At the r2SCAN level, the (100) surface of Ti3Mo3B4 (Amm2) shows a specific surface energy of 3.50 J m-2.

According to r2SCAN, the neon interstitial in BaGdO$_{2}$ (barium gadolinium oxide) (R$\bar{3}$m) has a Ne–host binding energy for a single guest atom of -2.69 eV, an effective volume of one added neon atom of 14.4 Å^3 and a Δμ$_{tot}$ of the cell upon incorporation of a single Ne atom of 0.00 Bohr magnetons.